At the PBE+rVV10L level, Zn incorporated on the Al sublattice (Zn_Al) in ordered Ti2In0.5Al0.5C (P-6m2, No. 187) (1 in every 4 substituted) (remark: doubtful: it includes the strain energy of another functional's geometry) shows a substitutional energy of 0.7 eV. According to PET-OMat-S (machine-learned potential), Zn incorporated on the Cu sublattice (Zn_Cu) in 3R delafossite CuYO2 (1 in every 7 substituted) has a substitutional energy of 0.1 eV. At the vdW-DF-cx level, Cl incorporated on the Se sublattice (Cl_Se) (next to 3 Pt) in Pt2SnSe6 (C2/m, No. 12) (1 in every 18 substituted) (remark: doubtful: it includes the strain energy of another functional's geometry) shows a substitutional energy of 0.1 eV. According to PET-MAD-S 1.6 (machine-learned potential), Hg incorporated on the Ga sublattice (Hg_Ga) in ordered In0.5Ga0.5Te (R-3m, No. 166) (1 in every 7 substituted) has a substitutional energy of 0.1 eV. According to r2SCAN+D3(BJ), S substituting for Se in beta-InSe (P63/mmc) (1 in 16) has a substitutional energy of -0.2 eV. At the PBEsol level, Ba incorporated on the Pb sublattice (Ba_Pb) (4-fold site) in Ti2ZrPb3O9 (Pm, No. 6) (1 in every 6 substituted) shows a substitutional energy of -4.2 eV. According to PET-OMat-S+D3(BJ) (machine-learned potential), Sn incorporated on the Ti sublattice (Sn_Ti) in ordered Hf0.5Ti0.5S2 (P-3m1, No. 164) (1 in every 4 substituted) has a substitutional energy of 2.9 eV. At the PBEsol level, Sb incorporated on the Si sublattice (Sb_Si) in zinc-blende Si0.5Ge0.5 (1 in every 16 substituted) shows a substitutional energy of 0.8 eV.